Computed values

* Rh6Sn5B2 (P-62m), r2SCAN structure: HSE06 + Boltzmann transport with a constant mean free path (remark: not checked against measurements) three-axis average of the transverse orbital MR at a field-mean free path product of 100 T nm 3.6 %, three-axis average of the transverse orbital MR at a field-mean free path product of 1000 T nm 82 %, longitudinal orbital MR ratio [ρ(B) − ρ(0)]/ρ(0) at Bℓ = 100 T nm, three-axis mean 2.0 %, longitudinal orbital MR ratio [ρ(B) − ρ(0)]/ρ(0) at Bℓ = 1000 T nm, three-axis mean 20 %
* orthorhombic IrNbSi (Pnma, no. 62), r2SCAN-optimized geometry with lattice parameters b < a < c: r2SCAN + Boltzmann transport with a constant mean free path (remark: not checked against measurements) three-axis average of the transverse orbital MR at a field-mean free path product of 100 T nm 2.0 %, three-axis average of the transverse orbital MR at a field-mean free path product of 1000 T nm 75 %, longitudinal orbital MR ratio [ρ(B) − ρ(0)]/ρ(0) at Bℓ = 100 T nm, three-axis mean 0.88 %, longitudinal orbital MR ratio [ρ(B) − ρ(0)]/ρ(0) at Bℓ = 1000 T nm, three-axis mean 20 %
* L12 ScIr3 (Pm-3m), r2SCAN structure: r2SCAN + spin-orbit coupling + Boltzmann transport with a constant mean free path (remark: not checked against measurements) three-axis average of the transverse orbital MR at a field-mean free path product of 100 T nm 0.68 %, three-axis average of the transverse orbital MR at a field-mean free path product of 1000 T nm 28 %, longitudinal orbital MR ratio [ρ(B) − ρ(0)]/ρ(0) at Bℓ = 100 T nm, three-axis mean 0.34 %, longitudinal orbital MR ratio [ρ(B) − ρ(0)]/ρ(0) at Bℓ = 1000 T nm, three-axis mean 10 %
* ullmannite-type PdSbS (P213), r2SCAN structure: r2SCAN + spin-orbit coupling + Boltzmann transport with a constant mean free path (remark: not checked against measurements) three-axis average of the transverse orbital MR at a field-mean free path product of 100 T nm 2.1 %, three-axis average of the transverse orbital MR at a field-mean free path product of 1000 T nm 81 %, longitudinal orbital MR ratio [ρ(B) − ρ(0)]/ρ(0) at Bℓ = 100 T nm, three-axis mean 0.58 %, longitudinal orbital MR ratio [ρ(B) − ρ(0)]/ρ(0) at Bℓ = 1000 T nm, three-axis mean 12 %